HSE06 run on an O vacancy with added 2 F near the interface of SiO2 on Si0.75Ge0.25(110) strained to Si, 0.3 Å into the amorphous SiO2 from interface 1 (remark: one site in one model; not checked against measurements) finished: binding energy (positive if bound) relative to 2 separate atoms of interstitial F 5.9 Å into the amorphous SiO2 (Fermi level at the VBM of Si0.75Ge0.25) = 4.51 eV, binding energy (positive if bound) relative to 2 separate atoms of interstitial F 5.9 Å into the amorphous SiO2 (Fermi level at mid-gap of Si0.75Ge0.25) = 3.61 eV, binding energy (positive if bound) relative to 2 separate atoms of interstitial F 5.9 Å into the amorphous SiO2 (Fermi level at the CBM of Si0.75Ge0.25) = 2.72 eV
rev-vdW-DF2 run on (101)-oriented alpha-cristobalite SiO₂ with 4.9 Q3 Si-OH surface sites per nm², band of the Si-O stretch of OH bonded to Si (mixed with the motion of the slab's own bonds; bend of OH bonded to Si; the higher in wavenumber of 2 such; 3 modes per cell) at the reacting site before the step O-SiMe3* + [AlMe2(OiPr)]2 → O-Al2Me3(OiPr)2* + SiMe4 (earlier: SiMe3(NMe2) binds at O-H and loses NMe2 as HNMe2), in-plane cell area of 1.6 nm² (remark: such values missed their lab check in r2SCAN+rVV10) finished: intensity-weighted band center in the harmonic approximation = 940 1/cm
optB86b-vdW on r²SCAN geometries run on tetragonal Al₃Ru₂ [I4/mmm], point defect Os_{Al}, most stable of the symmetry-inequivalent sites (remark: not checked against measurements) finished: heat of solution of osmium (references: bulk Os and bulk Al) = 2.58 eV
r2SCAN run on amorphous In-Ga oxide (In:Ga = 1:2), O atom (neighbours Ga at 1.88 Å (which has 4 O), Ga at 1.93 Å (4 O), In at 2.12 Å (6 O); 2.1 Å from the defect) at an O vacancy (charge +2; the missing O was bonded to 3 In and 1 Ga; nearest metals Ga at 2.3 Å, In at 2.3 Å, In at 2.4 Å, In at 2.7 Å and Ga at 2.9 Å) (remark: such values missed their lab check; a learned potential made the glass) finished: nuclear quadrupole coupling constant C_Q of ¹⁷O = 4.01 MHz, EFG asymmetry parameter η = 0.34
HSE06 run on cubic CdMg₃Te₄ [P-43m], point defect I_{Te}, atomically ordered alloy, each species in equilibrium with its pure elemental phase (remark: not checked against measurements) finished: formation energy ΔEf with the Fermi level at the center of the bandgap = 0.19 eV, preferred defect charge q with the electron chemical potential at mid-gap = 1 e, defect formation energy ΔHD,q (q = +1, EF = EV) = -1.19 eV, defect formation energy ΔHD,q (q = -1, EF = EV) = 4.07 eV
rev-vdW-DF2 run on uncoated GaN(10-10) substrate, ordered monolayer of the phosphonic acid C8H19O3P (R-PO(OH)2 → RPO3H* + H*, R = octyl, H* on a surface anion), surface density 4.06 molecules per nm², 2 in each cell (remark: protons moved, so the layer isn't quite the equation's product) finished: number of gauche defects in the chains = 0 per cell, average number of bonds anchoring the adsorbate to the surface = 1.5 per molecule, mean d(O_mol–Ga_surf) = 1.86 Å
r2SCAN run on cubic tantalum (Ta) [Im-3m], point defect Nᵢ, lowest-energy site, N coordinated by 6 Ta finished: QTAIM atomic charge q(N) = -1.78 e, V_Bader(N) = 9.6 Å3
TASK on r²SCAN geometries run on fluorine-doped α-Ga₂O₃, R-3c, with F substituting for 1.04% of the O atoms (6.5×10²⁰ /cm³), non-SOC calculation, ordered array of neutral impurities, host at its undoped r2SCAN lattice constants (remark: the same calculation in HSE06 missed its lab check) finished: optical effective mass of the undoped host in the rigid-band approximation at the same electron concentration = 0.388 m₀, unscreened plasma energy Ep for an equal density of conduction electrons in the frozen band structure of the undoped crystal = 1.52 eV
PBEsol on HSE06 geometries run on m-hafnium oxide, La_{Hf}-N_{O} complex, -1 charge state, spin-1/2, at the O site with 4 Hf neighbors at an average distance of 2.20 Å, near-C1 symmetry (remark: this charge is never the stable one) finished: total spin population on the Hf atoms = 0.00 electrons, total spin population on the La atoms = 0.06 electrons, total spin population on the N atoms = 0.70 electrons, total spin population on the O atoms = 0.24 electrons
HSE06 run on indium phosphide (InP), C_{P}-Cd_{In} complex, charge -1, spin 1/2, about C3v symmetry, nucleus: In with 1 C at 2.23 Å and 3 P at 2.59 to 2.61 Å, 2.23 Å from the atom with the most spin, mean of 3 alike (remark: the isotropic part lacks core polarization) finished: ¹¹⁵In HFC tensor principal value closest to zero = -172 MHz, indium-115 hyperfine tensor eigenvalue with the second-largest absolute value = -179 MHz, largest-magnitude principal component of the indium-115 hyperfine interaction = -188 MHz
rev-vdW-DF2 run on CH₃N(CH)CH₂ adsorbed on the Al-terminated Ni₂Al₃(10-11) surface finished: minimum bond length from adsorbed-species carbon to surface aluminum = 1.96 Å, minimum bond length from adsorbed-species nitrogen to surface aluminum = 2.08 Å, longest C–N bond in the adsorbed species = 1.50 Å
B3LYP-D4/C-PCM run on the first transition state in the aqueous cleavage of the Si-N bond of SiF3-NHSiH3 (a cluster model of silicon nitride) by HF2⁻, 4 further explicit waters, etchant at 1 mol/L, associative path; at this point: Si-F forms and H transfer finished: internuclear distance of the scissile Si–N bond to the leaving group = 1.677 Å, magnitude of the imaginary vibrational frequency = 100 1/cm, forming Si–F bond distance = 2.382 Å, angle θ between the incipient bond and the bond to the leaving group (LG) = 81 degrees
r2SCAN run on single F atom inserted into amorphous W₆₄B₂₀N₁₆, single supercell, highest saddle of the minimax percolating path, d(B) = 1.95 Å, d(W) = 2.01, 2.10 Å, ZPE-uncorrected (remark: not checked against measurements; a site's energy may be too low, if the glass itself settled; a most stable site has a host atom moved to another place, and a lower one may have been missed; one hop may have a higher saddle; for H in metallic glasses such barriers are mostly above the measured ones; a learned potential made the glass) finished: activation barrier for diffusion = 4.01 eV
PBEsol run on single Ni adatom on the Rh(110) surface (remark: the same calculation in r2SCAN+rVV10 missed its lab check on barriers) finished: activation energy for adatom hopping along the easiest direction = 0.541 eV, surface migration energy by the hopping mechanism, second easiest direction = 1.452 eV
RPBE on r²SCAN geometries run on cubic AlIr [Pm-3m], point defect Sn_{Ir} (remark: not checked against measurements; may not be converged with the cell's size) finished: heat of solution of tin (references: bulk Sn and bulk Ir) = 4.53 eV
r2SCAN run on an O dangling bond (backed by one Si) with added OH near the interface of SiO2 on Si(001) (model 2), 3.8 Å into the amorphous SiO2 from interface 2 (remark: one site in one model; shallow levels aren't counted; a lower structure may be missing) finished: stable charge state throughout the Si band gap = 0.00 e